Task: estimate the HISS result for nitrogen incorporated in place of oxygen in an amorphous In-Ga-O network (In-to-Ga ratio of 1 to 5) (on a host O site, original nearest neighbours Ga (1.82 Å), Ga (1.85 Å) and In (2.13 Å)) (remark: a learned potential made the glass; not checked against measurements, and a related check on crystals missed; a single hole may be bound too weakly; one site in one model).
Answer: effective correlation energy U 0.83 eV

Q: What does HISS give for an N vacancy near the interface of Si3N4 on Si(001) (3.2 Å into the amorphous Si3N4 from interface 1, at a site bonded to 3 Si) (remark: one site in one model; the defect moves or rebonds away from this site; the same calculation in HSE06 missed its lab check)?
A: The effective correlation energy U (charge 0) is -0.11 eV.

Q: What does r²SCAN give for interstitial H near the interface of nitrided SiO2 on 4H-SiC(11-20) (5.3 Å into the 4H-SiC from interface 2, bonded to 1 C + 1 Si at charge +1, bonded to 4 Si at charge -1) (remark: one site in one model; its depth differs with its charge; the same calculation in HSE06 missed its lab check)?
A: The effective correlation energy U (charge 0) is -1.13 eV.

Task: estimate the HSE06 result for hydrogen interstitial close to the amorphous SiO$_{2}$/amorphous InGaZnO$_{4}$ interface (on the a-SiO$_{2}$ side, 6.0 Å from interface 2, bonds: 1 O at charge +1, 1 Si at charge -1) (remark: one site in one model; its depth differs with its charge; this method missed its lab check).
Answer: effective correlation energy U (charge 0) -3.11 eV

Q: What does HSE06 (relaxed in HSE06) give for O interstitial in amorphous In-Ga-Zn-O (In:Ga:Zn = 1:2:1) (at a site where it rests at charge 0 as a peroxide ion, with O bonded to Ga at 1.93 Å, Zn at 2.11 Å, and O bonded to Ga at 1.93 Å, In at 2.23 Å) (remark: a learned potential made the glass; not checked against measurements, and a related check on crystals missed; one site in one model)?
A: The effective correlation energy U is -0.26 eV.

Task: estimate the HISS result for O interstitial in amorphous In-Ga-Zn-O (In:Ga:Zn = 10:1:1) (site geometry at q = 0: peroxide, O(1)–In 2.13, 2.20 Å, O(2)–In 2.14, 2.29, 2.47 Å) (remark: a learned potential made the glass; not checked against measurements, and a related check on crystals missed; a single hole may be bound too weakly; one site in one model).
Answer: effective correlation energy U -0.40 eV

Q: What does HSE06 (relaxed in HSE06) give for N_O in a-InGaZnO$_{4}$ (cooling rate 270 K/ps) (mean across sites) (remark: a learned potential made the glass; not checked against measurements, and a related check on crystals missed)?
A: The effective correlation energy U is -0.15 eV.

Q: What does HSE06 give for an interstitial O$_{2}$ molecule in amorphous In-Ga-Zn oxide (In:Ga:Zn = 5:1:3) (next to a void, where at charge 0 it settles as molecular O$_{2}$ in the triplet state, both O atoms lacking bonds to metal cations) (remark: a learned potential made the glass; not checked against measurements, and a related check on crystals missed; one site in one model; includes a lasting rearrangement of the glass)?
A: The effective correlation energy U is 0.52 eV.

Task: estimate the r²SCAN result for an O vacancy near the interface of orthorhombic Hf$_{0.5}$Zr$_{0.5}$O$_{2}$(100) on amorphous SiO$_{2}$ (0.3 Å into the orthorhombic Hf0.5Zr0.5O2 from interface 1, at a site bonded to 1 Hf + 1 Si + 1 Zr) (remark: one site in one model; the same calculation in HSE06 missed its lab check).
Answer: effective correlation energy U (charge +1) -1.46 eV, effective correlation energy U (charge 0) 1.87 eV and effective correlation energy U (charge -1) 0.09 eV

Task: estimate the r²SCAN result for interstitial H near the interface of SiO2 on Si(001) (model 2) (0.1 Å into the Si from interface 2, bonded to 2 Si at charge +1, bonded to 1 Si at charge -1) (remark: one site in one model; includes a wider rearrangement of the stack; its depth differs with its charge; the same calculation in HSE06 missed its lab check).
Answer: effective correlation energy U (charge 0) 0.23 eV

Task: estimate the HSE06 result for a Si vacancy near the interface of pseudomorphic Si0.75Ge0.25 on Si(001) (7.5 Å into the Si from interface 1, at a site bonded to 4 Si) (remark: one site in one model; this method missed its lab check).
Answer: effective correlation energy U (charge +1) 0.07 eV, effective correlation energy U (charge 0) 0.58 eV and effective correlation energy U (charge -1) 0.14 eV

Q: What does HSE06 (relaxed in HSE06) give for the N_O defect in a-In-Ga-Zn-O with a cation ratio of In:Ga:Zn = 2:1:1 (oxygen position formerly bound to one gallium (1.87 Å) and two indium atoms (2.10, 2.25 Å)) (remark: a learned potential made the glass; not checked against measurements, and a related check on crystals missed; one site in one model)?
A: The effective correlation energy U is -0.21 eV.

Q: What does r²SCAN give for a peroxide defect formed by hole self-trapping (charge state +2) in amorphous In-Ga-Zn-O (In:Ga:Zn = 3:1:2) (on atoms within a few Å of an O site at the top of the valence band, originally bonded to Zn at 1.95 Å, Zn at 2.00 Å, In at 2.08 Å, Zn at 2.39 Å) (remark: a learned potential made the glass; not checked against measurements, and a related check on crystals missed; a single hole may be bound too weakly; one site in one model; the holes would rather be in the valence band)?
A: The effective correlation energy U is -0.59 eV.

Task: estimate the DD-PBE0 result for O interstitial in amorphous In-Ga-Zn-O (In:Ga:Zn = 4:2:3) (at a site where it rests at charge 0 as a peroxide ion, with O bonded to Ga at 1.96 Å, Zn at 2.07 Å, and O bonded to Zn at 2.19 Å, In at 2.29 Å, In at 2.37 Å) (remark: a learned potential made the glass; not checked against measurements, and a related check on crystals missed; a single hole may be bound too weakly; one site in one model).
Answer: effective correlation energy U -1.45 eV

Q: What does HISS give for a Si_3≡Si• defect near the interface of the HfO$_{2}$/SiO$_{2}$/Si(001) stack (bottom interface Si(001)/SiO$_{2}$, no. 4, 0.7 Å on the Si side) (remark: one site in one model; the same calculation in HSE06 failed its lab check)?
A: The effective correlation energy U (charge 0) is 1.10 eV.

Task: estimate the HSE06 result for oxygen interstitial close to the amorphous Al$_{2}$O$_{3}$/amorphous InGaZnO$_{4}$ interface (5.3 Å into the amorphous InGaZnO4 from interface 2, bonded to 1 Ga + 1 O + 1 Zn at charge +2, bonded to 1 Ga + 2 In at charge -2) (remark: one site in one model; the defect moves or rebonds away from this site; its depth differs with its charge; this method missed its lab check).
Answer: effective correlation energy U (charge +1) 0.36 eV